* SbGaTe3 (P-1): r²SCAN+D3(BJ) a 4.231 Å, cell length b 6.888 Å, cell length c 11.54 Å
* radium cadmium antimonide (RaCd2Sb2) (P-3m1), Au_Cd, 1 of 12 replaced: DFT-PBEsol ΔE_sub 0.49 eV
* cobalt palladium platinum selenide (CoPdPt2Se6) (R-3): r²SCAN+rVV10 mean atomic volume 19.9 Å^3/atom
* Lu4C3 (I-43d): DFT-PBEsol largest normal-mode wavenumber at the simulation cell's Brillouin-zone center 554.1 1/cm, Poisson's ratio (Voigt–Reuss–Hill average) 0.304, polycrystalline longitudinal sound velocity 3.805 km/s, speed of sound (shear waves, polycrystal) 2.021 km/s, θD from elastic constants 271.4 K
* niobium palladium silicide (NbPdSi) (P-62m), (10-10) facet, 3.7 Å thin film: r²SCAN+rVV10 mean density of states in a window of roughly ±0.2 eV centred on EF 0.607 states/eV per atom
* BaAu2Sn2 intermetallic (P4/nmm), (100) facet, 4.8 Å thin film: DFT-r2SCAN E_vac − EF 3.41 eV
* CrAl12 intermetallic (Im-3), (001) facet, 11.2 Å thin film: DFT-PBEsol surface formation energy 1.34 J/m2
* U2Co2In intermetallic (P4/mbm): TM mean density of states in a window of roughly ±0.4 eV centred on EF 2.069 states/eV per atom
* Zr8CN2(001) slab (C2/m), 4.9 Å thin film: SOGGA E_vac − EF 3.83 eV
* trigonal GeSb4Te7, Ti_Ge, 1 of 4 replaced: r²SCAN+rVV10 (remark: doubtful: the moment doesn't fit the electron count, so bands are partly filled on this k-mesh) M_tot per cell 1.899 μ_B, largest on-site spin moment 1.366 μ_B
* In6GaBi intermetallic (P4/mmm), Sn_In (next to 4 Ga and 8 In), 1 of 24 replaced: DFT-PBEsol (remark: doubtful: the k-mesh, or the interpolation on it, may be too coarse) ΔE_sub 0.24 eV
* U2N2S (P-3m1), neutral N_i, 30-site supercell: DFT-PBEsol largest host-atom relaxation distance 0.204 Å
* Sb4STe5 (Cm), 2D sheet, 3-layer slab: r²SCAN+D3(BJ) energy of cleavage 0.32 J/m2
* yttrium zirconium arsenide (YZrAs) (I4/mmm), (100) facet, 6.1 Å thin film: HISS mean density of states in a window of roughly ±0.2 eV centred on EF 0.865 states/eV per atom
* indium selenide (In2Se) (C2/m), Pb_In (next to 4 In and 2 Se), 1 of 16 replaced: DFT-HSE06 mean density of states in a window of roughly ±0.4 eV centred on EF 0.197 states/eV per atom
* In5GaN4As2 (Cm), neutral In vacancy (site 2 of 5), 24-atom cell, from the pure elements: DFT-r2SCAN ΔEf 4.30 eV